First-principles data

At the r2SCAN+rVV10//rev-vdW-DF2 level, CHCCHCCCHCHO(a) → CHCCHCCCHCO(a) + H(a) on the Ru(10-11) facet (remark: the same calculation in rev-vdW-DF2 missed its lab check) shows a reaction barrier measured from the adsorbed reactant of 0.07 eV and an energy of the activated complex relative to the reactant in the gas phase of -8.43 eV.